DFT results

We ran r²SCAN+U on monoclinic sodium iron ruthenium oxide Na<sub>2</sub>FeRuO<sub>6</sub> in P2<sub>1</sub>/c and found that its volume is 10.7 Å³/atom.
When triclinic thallium titanium oxide Tl<sub>4</sub>TiO<sub>4</sub> in P-1 is calculated with r²SCAN, the volume is 23.9 Å³/atom.